With r2SCAN, we obtain for a Ga atom (bonded to 4 O; to 5 O without the defect; 2.35 Å from the defect) at an O vacancy (charge 0; the missing O was bonded to 1 In, 2 Ga and 1 Zn; nearest metals Ga at 1.5 Å, Zn at 1.7 Å, Ga at 2.4 Å, In at 2.5 Å and In at 3.5 Å) in amorphous InGaZnO4 (cooled at 270 K/ps) (remark: not checked against measurements; a learned potential made the glass; with the core hole its sign may differ) a ΔEB(Ga 1s, initial state) with respect to the pristine-film Ga average of 0.11 eV and an initial-state Ga 1s core-level shift (CLS) from the same atom's binding energy in the pristine structure of 0.15 eV.

Calculations on the Σ3 [1-10](112) symmetric tilt grain boundary in RhAl of CsCl type, doped with B on an interstitial site (lowest-energy site, one solute atom per 0.87 nm²) with r2SCAN yield a shortest B–Rh interatomic distance involving the solute of 1.96 angstrom, a shortest B–Al interatomic distance involving the solute of 2.09 angstrom, a net Bader charge of the B solute of -0.70 e, a μ_Hirshfeld(B solute) of 0.00 Bohr magnetons and a Voronoi atomic volume of segregated B of 8.7 Å³.

With r²SCAN+rVV10, we obtain for the reaction P=O + HF → P(F)-OH of one molecule with one P=O bond in borophosphosilicate glass (Si28B6P4O75, B:P:Si = 3:2:14) (one site chosen for a low-lying TS, bond length 1.45 Å, attacked P neighbors: 4 O, double-bond O neighbors: 1 P) (remark: this method missed its lab check on reaction energies; the glass is a bond-switching model) a reaction energy relative to the gas-phase molecule and the pristine glass (negative = exothermic) of -0.03 eV.

Calculations on the reaction TiBr4* + AlI2* → AlBrI2* + TiBr3* on Al-terminated γ-TiAl(110) with harmonic transition-state theory on optB88-vdW//rev-vdW-DF2 (remark: the same calculation in rev-vdW-DF2 missed its lab check on barriers; further bonds break past the saddle) yield a log10 k_fwd (s⁻¹ per site, unit coverages) at 200 °C of 10.0, a log10 k_fwd (s⁻¹ per site, unit coverages) at 300 °C of 10.5, a log10 k_fwd (s⁻¹ per site, unit coverages) at 400 °C of 10.8 and a log₁₀(k_−1/s⁻¹), reverse step, per site with θ = 1 for each reacting adsorbate, T = 300 °C of 12.0.

Calculations on the gas-phase dissociative ionization e⁻ + MoO2(OMe) → MoO2⁺ + OCH3 + 2 e⁻ with ωB97M-V//ωB97X-D3(BJ) (remark: not checked against measurements) yield a thermochemical threshold Eth(0 K) of 13.00 eV.

With ωB97M-V//ωB97X-D3(BJ), we obtain for gaseous WHF4 (name: tetrafluorohydridotungsten) a W 5d character of the orbital vacated on vertical ionization of 72 %, a F 2p character of the orbital vacated on vertical ionization of 24 %, a contribution from outside the free atoms' occupied shells to the orbital emptied by vertical ionisation of 4 % and an rms radius of the orbital vacated by ionization without geometry relaxation of 1.3 angstrom.

Calculations on Ru in place of one Mo atom 2.4 Å below the Si-terminated Mo3Si(110) surface with rev-vdW-DF2 (remark: this method missed its lab check on pure metals) yield an E_sub (Ru replacing Mo, solid Ru and Mo as references) of 0.33 eV and an energy of segregation from the corresponding site 4.1 Å deep to this site (negative if favorable) of -0.14 eV.

With PBEsol (partly with r²SCAN force constants) + T-matrix and Boltzmann transport, we obtain for a Mo atom occupying a Si lattice site (Mo_{Si}) in 4H-SiC (4H phase, silicon k position, q = +2, 1×10²⁶ defects/m³, no scattering by free electrons or holes) (remark: the same calculation in r2SCAN missed its lab check on dopants that give free carriers; the defect's scattering is probably a little low; from a small supercell, whose images affect the defect strongly) an average phonon-defect scattering rate at 2 THz due to force-constant changes only of 0.30 ns⁻¹, an average phonon-defect scattering rate at 3 THz due to force-constant changes only of 1.5 ns⁻¹, an average phonon-defect scattering rate at 4 THz due to force-constant changes only of 5.0 ns⁻¹, an average phonon-defect scattering rate at 6 THz due to force-constant changes only of 33 ns⁻¹, an average phonon-defect scattering rate at 8 THz due to force-constant changes only of 74 ns⁻¹ and an average phonon-defect scattering rate at 12 THz due to force-constant changes only of 56 ns⁻¹.